{"formula": "cubic elemental silicon (Si)", "sg": "#227", "case": "(111) cleavage through a layer of interstitial N, N coverage 1.95 atoms nm⁻² or 1 per 4 primitive 1×1 cells, no net cell charge, cleavage through a 2.36 Å interlayer gap", "xc": "r2SCAN", "remark": "not checked against measurements; may depend on the slab's thickness; less certain, as the guest may lift the face's reconstruction", "change in relaxed work of separation per N atom (bulk-to-surface segregation energy, negative if embrittling) [eV]": -2.19, "relative change in relaxed cleavage energy compared with the pristine crystal [%]": -22.6}
{"formula": "α-cristobalite SiO2(101) slab bearing 4.9 single silanols (≡Si-OH) per square nanometer of surface", "case": "band of the O-H stretch of OH bonded to Si (one mode per cell) at the reacting site before the step O-Ru(C5H5)(CO)2* + H2O → O-Ru(OH)(CO)2* + CpH (earlier: RuCpEt(CO)2 binds at O-H and loses Et as C2H6), simulation cell of 1.6 nm²", "xc": "rev-vdW-DF2", "remark": "such values missed their lab check in r2SCAN+rVV10", "harmonic normal-mode frequency [cm-1]": 3647}
{"formula": "amorphous oxide with a metal composition of In:Ga:Zn = 4:1:1", "case": "In atom (bonded to 6 O; 3.99 Å from the defect) at interstitial H (charge -1; as H on metal; nearest metals In at 1.8 Å, In at 3.1 Å, In at 3.4 Å, In at 3.5 Å and In at 3.5 Å)", "xc": "LAK on r²SCAN geometries", "remark": "such values missed their lab check, which had only other elements; a learned potential made the glass; usually not the lowest form at this charge", "¹¹⁵In C_Q [MHz]": 223}
{"formula": "amorphous HfSiO4 network", "case": "reaction Si-O + HCl → Si-Cl + H-O of one molecule with one Si-O bond, site selected for a low-lying product state, Si–O distance 1.6 Å, first shell of 4 O for the attacked Si and 2 Si for the leaving O, Si–O–Si = 130°", "xc": "PBE0-D3(BJ) on r²SCAN+rVV10 geometries", "remark": "a learned potential made the glass; the molecule splits at another bond first; the attacked bond doesn't fully break", "theoretical Γ-point band gap of the product supercell [eV]": 6.86}
{"formula": "dangling bond of Si3≡Si• type near the Si(001)/Al2O3 interface", "case": "0.9 Å into the Si from interface 1, the upper (001) face of Si against Al2O3, total charge 0, reaction: Si• + HF → Si-F + H", "xc": "r²SCAN+rVV10", "remark": "one path at one site in one model; not checked against measurements", "ΔE of reaction, isolated reactants to isolated products [eV]": 0.52}
{"formula": "the gas-phase protolysis Cu(hfac)(cod) + HCl → Cu(cod)Cl + Hhfac", "case": "Hhfac: hexafluoroacetylacetone (enol), cod: 1,5-cyclooctadiene, hfac: hexafluoroacetylacetonate", "xc": "ωB97X-D3(BJ)", "S(products) − S(reactants) at 298 K and 1 bar [J/(mol K)]": 52.3, "zero-point vibrational energy contribution to the heat of reaction [kJ/mol]": 12.5}
{"formula": "cubic yttrium sesquioxide", "case": "pair made of a F atom occupying an O lattice site and a Ca atom occupying an Y lattice site, charge state 0, at the Y site with 6 O neighbors at 2.28 Å", "xc": "r2SCAN", "average partial charge from Bader analysis of 2 oxygen atoms 3.7 Å away from the defect center [e]": -1.47, "average partial charge from Bader analysis of 2 yttrium atoms 4.4 Å away from the defect center [e]": 2.19, "Bader partial charge q on one oxygen atom lying 5.2 Å from the defect center [e]": -1.46}
{"formula": "cubic gallium monoarsenide", "case": "pair made of an O atom occupying an As lattice site and an O atom occupying an As lattice site, charge +2, C2v symmetry, local vibrational mode: the 3rd highest of 6, shared by the defect's O and O", "xc": "PBEsol at r²SCAN's lattice", "ω_harm (64-site cell, 1 k-point) [cm-1]": 396}
{"formula": "HfO2", "sg": "Pca21", "case": "Sc on Hf's site next to Ta on Hf's site, charge -1, spin 1/2, about C1 symmetry, nucleus: Ta with 7 O at 1.98 to 2.33 Å, part of the defect and with the most spin", "xc": "HSE06", "remark": "transition-metal guests' couplings missed their lab check; much of the isotropic part may be the PAW potential's error; the PAW potential made test molecules' isotropic parts too large; the electron may be partly the host's own; the orbital term is left out, and may be large; the isotropic part lacks core polarization; in a test radical the isotropic part was over 25% off the all-electron value", "isotropic part a_iso of the ¹⁸¹Ta hyperfine tensor [MHz]": -466}
{"formula": "the gas-phase dissociative ionization e⁻ + SbH(tBu)2 → Sb(tBu)2 + H⁺ + 2 e⁻", "xc": "B2GP-PLYP-D3(BJ)//ωB97X-D3(BJ)", "remark": "not checked against measurements", "thermodynamic threshold energy at 0 K [eV]": 16.33}
{"formula": "dissociation of adsorbed BH3 into adsorbed BH2 and H on Pt(111)", "xc": "RPBE//rev-vdW-DF2", "remark": "the saddle is mainly another motion than the bond's breaking; further bonds break past the saddle", "activation energy (Ea) relative to the adsorbed reactant state [eV]": 0.00, "apparent activation energy relative to the gas-phase reactant [eV]": -1.69}
{"formula": "cubic indium monophosphide", "sg": "#216", "case": "pair made of a Sn atom occupying an In lattice site and a P antisite on the In site, charge +1, Cs symmetry, local vibrational mode: the highest of 11", "xc": "HSE06 at r²SCAN's lattice", "ω_harm (64-site cell, 1 k-point) [cm-1]": 418}
{"formula": "amorphous In-Ga mixed oxide with a molar In-to-Ga ratio of 3:1", "case": "O atom (bonded to 2 In and 1 Ga; 3.64 Å from the defect) at an O vacancy holding two H (charge 0; as two H on metals; the missing O was bonded to 2 In and 2 Ga; nearest metals Ga at 1.8 Å, In at 2.3 Å, Ga at 2.5 Å, In at 2.6 Å and Ga at 3.5 Å)", "xc": "r2SCAN", "remark": "not checked against measurements; a learned potential made the glass; with the core hole its sign may differ", "initial-state O 1s binding energy relative to the average for oxygen in the defect-free film [eV]": 0.12, "defect-induced initial-state shift in the O 1s binding energy of the same atom [eV]": 0.19}
{"formula": "amorphous In-Ga mixed oxide with a molar In-to-Ga ratio of 1:5", "case": "O atom (bonded to 3 Ga; 2.98 Å from the defect) at an O vacancy (charge +2; the missing O was bonded to 4 Ga; nearest metals Ga at 2.2 Å, Ga at 2.3 Å, Ga at 3.1 Å, Ga at 3.1 Å and Ga at 3.1 Å)", "xc": "r2SCAN", "remark": "not checked against measurements; a learned potential made the glass; includes a lasting rearrangement of the glass; without the cell's charged background, about 0.2 eV higher per unit of positive charge; with the core hole its sign may differ", "initial-state O 1s binding energy relative to the average for oxygen in the defect-free film [eV]": 0.63, "defect-induced initial-state shift in the O 1s binding energy of the same atom [eV]": -0.16}
{"formula": "Ru(acac)2(CO)2 adsorbed on Al/Ru-terminated RuAl(110)", "case": "acac: acetylacetonate", "xc": "RPBE//rev-vdW-DF2", "remark": "the same calculation in rev-vdW-DF2 missed its lab check", "surface binding energy of the adsorbate, Eb (negative if bound) [eV]": 0.20, "formation energy relative to Ru(s), CH4(g), H2O(g) and H2(g) [eV]": 16.66}
{"formula": "hydroxylated α-Al2O3(0001), with 15.3 bridging OH per nm²", "case": "surface O atom (bonded to 2 Al, and to Mg of the adsorbate; level with the adsorbate-free surface's top heavy atom; one of 2 alike) beside the adsorbed product of the step O-H* + O-Mg(C5H5)* → (O)2Mg* + CpH (earlier: MgCp2 binds at O-H and loses Cp as CpH), coverage 0.73 per nm²", "xc": "PBEsol ΔSCF on r²SCAN+rVV10 geometries", "remark": "its lab check passed, but had no case like this; the product may have lower forms", "O 1s binding energy (referenced to the vacuum level of the adsorbate-free surface, calibrated to one measured line) [eV]": 533.53, "ΔBE(O 1s) vs. the substrate peak [eV]": -0.82}
{"formula": "the gas-phase ligand exchange Zr(CH3)2F2 + Al(CH3)3 → Zr(CH3)3F + Al(CH3)2F", "xc": "ωB97X-D3(BJ)", "S(products) − S(reactants) at 298 K and 1 bar [J/(mol K)]": 8.8, "zero-point vibrational energy contribution to the heat of reaction [kJ/mol]": -2.5}
{"formula": "hydroxylated m-ZrO2(001), bridging OH 7.5 nm⁻²", "case": "etch step *Zr + *OH + HF(g) + NH3(g) → *Zr-F + H2O(g) + NH3(g) (HF turning OH into H2O, with NH3 as the proton's relay), in-plane cell area of 1.07 nm²", "xc": "r²SCAN+rVV10", "remark": "not checked against measurements; other bonds change too", "rxn energy (sep. reactants → sep. products, best site found) [eV]": -0.49}
{"formula": "the reaction Ni(iPr-amd)2* → Ni(iPr-amd)* + iPr-amd* on Ni/Si-terminated NiSi(111) precovered with 3.9 I per nm²", "case": "1.54 nm² cell, iPr-amd: N,N'-diisopropylacetamidinate", "xc": "rev-vdW-DF2", "remark": "this method missed its lab check on clean surfaces' barriers; the surface itself rearranges; the layer rearranges into a higher form than its reference, and a lower one may exist; close to its periodic image, so may depend on the cell's size; the path may rise further; a lower path may have been missed; getting through the layer probably has a higher barrier; only an estimate, as no saddle converged", "activation energy (Ea) relative to the adsorbed reactant state [eV]": 0.41, "apparent activation energy relative to the gas-phase reactant [eV]": -1.02}
{"formula": "homogeneous gas-phase protolytic reaction between AlH(CH3)2 and CH3CH2OH producing AlH(CH3CH2O)(CH3) and CH4", "xc": "PW6B95-D3(BJ)//ωB97X-D3(BJ)", "remark": "the same calculation in ωB97M-V missed its lab check on activation energies", "enthalpic barrier at 298 K from infinitely separated reactants along the singlet reaction path [kJ/mol]": -22.8}
{"formula": "Zn0.67Mg0.33O in the layered hexagonal phase constrained to stay flat, with S replacing 2.08% of the anions", "case": "fully relaxed Zn32Mg16O47S supercell, one special quasi-random structure", "xc": "LDA", "remark": "the same calculation in HSE06 missed its lab check", "theoretical energy gap (counting any defect levels) [eV]": 1.52}
{"formula": "the gas-phase oxidative addition RhH(CO)3 + Si2H6 → RhH(SiH3)2(CO)3", "xc": "PBE0-D3(BJ)//ωB97X-D3(BJ)", "remark": "the same calculation in ωB97M-V missed its lab check on activation energies", "enthalpic barrier at 298 K from infinitely separated reactants along the singlet reaction path [kJ/mol]": 11.8}
{"formula": "cubic tungsten mononitride (WN)", "sg": "#221", "case": "Ge in an interstitial position", "xc": "PBEsol on r²SCAN geometries", "remark": "not checked against measurements", "E_sol(Ge) vs. bulk Ge [eV]": 2.43}
{"formula": "cubic titanium(IV) carbide (TiC)", "sg": "#225", "case": "diffusion of interstitial Cl, ground state Cl on a C site with the C atom pushed out, 1 bar each of HCl and H2, dilute limit, no compound formation", "xc": "r²SCAN + harmonic transition-state theory", "remark": "not checked against measurements; the lowest interstitial has a host atom off its site, which may take a high barrier to reach; the small cell strains the saddle, raising its energy; a lower path may have been missed", "log10 permeability in atoms/(m·s) at 100 °C": -125.5, "log10 permeability in atoms/(m·s) at 400 °C": -61.3, "log10 permeability in atoms/(m·s) at 800 °C": -31.5}
{"formula": "amorphous Ga-Zn mixed oxide with a molar Ga-to-Zn ratio of 5:1", "case": "Ga atom (bonded to 4 O; 3.34 Å from the defect) at an O vacancy holding one H (charge -1; as H on metal; the missing O was bonded to 3 Ga; nearest metals Ga at 1.6 Å, Ga at 1.7 Å, Ga at 2.2 Å, Ga at 3.2 Å and Ga at 3.3 Å)", "xc": "r2SCAN", "remark": "such values missed their lab check; a learned potential made the glass; metals trap two of the electrons", "NQCC C_Q for Ga-71 [MHz]": 16.7, "asymmetry ηQ of the quadrupole coupling tensor": 0.77}
{"formula": "amorphous Ga-Zn mixed oxide with a molar Ga-to-Zn ratio of 1:5", "case": "O atom (neighbours Ga at 1.79 Å (which has 4 O), Ga at 1.83 Å (4 O), Zn at 2.12 Å (5 O)), defect-free quenched configuration #5", "xc": "LAK ΔSCF on r²SCAN geometries", "remark": "not checked against measurements; a learned potential made the glass", "O 1s core-level binding energy shift relative to the O average in the defect-free film [eV]": 0.35}
{"formula": "amorphous oxide with a metal composition of In:Ga:Zn = 1:4:1", "case": "In atom (bonded to 5 O; to 6 O without the defect; 3.79 Å from the defect) at an O vacancy (charge +2; the missing O was bonded to 2 Ga and 2 Zn; nearest metals Ga at 2.0 Å, Zn at 2.4 Å, Ga at 2.8 Å, Zn at 2.9 Å and Zn at 3.3 Å)", "xc": "HSE06 on r²SCAN geometries", "remark": "such values missed their lab check, which had only other elements; a learned potential made the glass; the sign means little, as η is near 1", "¹¹⁵In C_Q [MHz]": 186}
{"formula": "rutile germanium(IV) oxide", "sg": "#136", "case": "pair made of a Ga atom occupying a Ge lattice site and an Al atom occupying a Ge lattice site, ground-state configuration in each charge state", "xc": "HSE06", "remark": "the pair may not be bound; not checked against measurements", "lowest principal elastic dipole moment at charge -2 and EF = Ev (positive sign: defect expands the lattice) [eV]": 5.1, "P2 (principal elastic dipole components ordered P1 ≤ P2 ≤ P3, positive = expansive), q = -2, EF = E_VBM [eV]": 6.4, "maximum eigenvalue of the elastic dipole tensor Pij for q = -2 and EF = E_VBM (positive = expansive) [eV]": 6.7}
{"formula": "Ti2AlN", "sg": "P63/mmc", "case": "interstitial Sn", "xc": "RPBE on r²SCAN geometries", "remark": "not checked against measurements; it pushes an atom of Al off its site", "E_sol(Sn) vs. bulk Sn [eV]": 2.25}
{"formula": "amorphous HfAl2O5 network", "case": "reaction Al-O + HCl → Al-Cl + H-O of one molecule with one Al-O bond, one site selected for a low-lying transition state and product, d(Al–O) = 1.8 Å, ∠Al–O–Al = 120° and 131° involving this bond, attacked Al with 4 O neighbors, leaving O with 3 Al", "xc": "PBE0-D3(BJ) on r²SCAN+rVV10 geometries", "remark": "a learned potential made the glass", "theoretical band gap at Γ of the host cell before the molecule is added [eV]": 6.58}
{"formula": "polar orthorhombic (Pca21) HfO2 with Sc on 12.5% of the cation sites and compensating vacancies on 3.12% of the O sites", "case": "(001) film at -2% biaxial strain, one quasi-random Hf28Sc4O62 cell, uniform polarization reversal through the tetragonal structure", "xc": "PBEsol", "remark": "not checked against measurements; the tetragonal structure is distorted", "ferroelectric switching energy barrier [meV per formula unit]": 51.7, "energy of the switched state referenced to the as-built state, dopants staying on the same sites [meV per formula unit]": 24.1, "half of the polarisation reversal 2P_s along the c-axis [μC/cm2]": 47.1}
{"formula": "amorphous In-Zn mixed oxide with a molar In-to-Zn ratio of 1:5", "case": "Zn atom (bonded to 3 O and 1 H; to 4 O without the defect; 1.78 Å from the defect) at an O vacancy holding one H (charge -1; as H on metal; the missing O was bonded to 4 Zn; nearest metals Zn at 1.9 Å, Zn at 1.9 Å, Zn at 2.0 Å, Zn at 2.5 Å and In at 3.0 Å)", "xc": "r2SCAN", "remark": "not checked against measurements; a learned potential made the glass; it may ionize in a larger cell; metals trap two of the electrons, and in HSE06 such forms are almost never as stable as charge +1; without the cell's charged background, about 0.2 eV higher per unit of positive charge; with the core hole its sign may differ", "initial-state Zn 1s binding energy relative to the average for zinc in the defect-free film [eV]": 0.45, "defect-induced initial-state shift in the Zn 1s binding energy of the same atom [eV]": 0.66}